Computed values

compound & case & method & remark & O-H bond length (charge state +4) [Å] & harmonic O-H stretch wavenumber (charge state +4) [cm-1] & anharmonic O-H stretch wavenumber (charge state +4) [cm-1] & harmonic O-D stretch wavenumber (charge state +4) [cm-1] & anharmonic O-D stretch wavenumber (charge state +4) [cm-1] \\
\hline
an O vacancy with added 2 H near the interface of amorphous SiO2 on amorphous InGaZnO4 & 2.2 Å into the amorphous InGaZnO4 from interface 2 & r2SCAN meta-GGA & one site in one model; the passivant doesn't stay bonded at the defect; this method missed its lab check & 0.980 & 3446 & 3176 & 2509 & 2367 \\